Calculated properties

Compound	Space group	Theory	Result	observed
ScSiTe3	R-3, #148	r²SCAN	mass density 4.72 g/cc; energy relative to competing phases -30 meV/atom; atomization energy per atom 3.92 eV per atom	-
MgNb2Si	Pmc21, #26	r²SCAN	mass density 5.50 g/cc; atomization energy per atom 5.26 eV per atom; DOS at E_F 0.385 per eV per atom	-
GaTiN2	P63/mmc, #194	r²SCAN	mass density 4.92 g/cc; energy relative to competing phases 233 meV/atom; atomization energy per atom 5.34 eV per atom	-
SrMg2O3	P21/m, #11	r²SCAN	mass density 3.87 g/cc; energy relative to competing phases 84 meV/atom; atomization energy per atom 5.18 eV per atom	-
Rb7TlGe7SiTe12	R3, #146	r2SCAN+rVV10	mass density 4.74 g/cc; energy relative to competing phases 122 meV/atom; atomization energy per atom 3.03 eV per atom	-
Ti4Si	R-3m	r²SCAN	mass density 4.50 g/cc; energy relative to competing phases 158 meV/atom; atomization energy per atom 4.95 eV per atom; DOS at E_F 0.24 per eV per atom	-
Mo2PdCu	P4/nmm, #129	r²SCAN	mass density 10.35 g/cc; energy relative to competing phases 20 meV/atom; atomization energy per atom 4.86 eV per atom; DOS at E_F 0.55 per eV per atom	-
ferrosilite (ferrous metasilicate)	Pbca, #61	r2SCAN+U	mass density 3.97 g/cc; energy relative to competing phases 0 meV/atom	density = 3.998 g/cm³ (orthoferrosilite (enstatite type), 298 K, X-ray diffraction)